According to r2SCAN, the Mg-La-In-Pb compound Mg2La12InPb (space group P1, no. 1) has a DOS within ~0.4 eV of E_F of 1.184 states/eV per atom and an energy of mixing ΔE_mix (reference states: MgLa6In and MgLa6Pb, both in space group Cm) of -1.530 meV per atom.

At the PBEsol+D3(BJ) level, a N atom occupying an O lattice site in cuprite (red copper oxide) (1 in every 8 substituted) (remark: doubtful: it includes the strain energy of another functional's geometry) shows an energy of substitution of 2.18 eV.

According to PBEsol, a Zn atom occupying a Pd lattice site (site 1 of 3) in palladium platinum germanide (PdPtGe) (space group Pm, no. 6) (with 16.7% zinc) has a DOS within ~0.4 eV of E_F of 0.191 states/eV per atom.

According to PBEsol, the β-cobalt metal(110) surface (slab thickness = 7.4 Å) has an average nearest-neighbor distance of 2.346 Å, a film thickness (nucleus to nucleus) of 5.882 Å and a separation of the closest pair of atoms of 2.335 Å.